DFT results

EAM (force field) predicts that Pd$_{2}$Pt$_{2}$CoNi (P4mm, tetragonal) ((1+1) SL) has a shear modulus (Hill average) of 62.84 GPa, a Young's modulus (Hill average) of 172.3 GPa, a highest zone-centre vibration of the computed cell of 246.5 cm⁻¹, a Poisson's ratio (Hill average) of 0.371, a longitudinal speed of sound in a polycrystal of 4.561 km/s and a transverse speed of sound in a polycrystal of 2.065 km/s.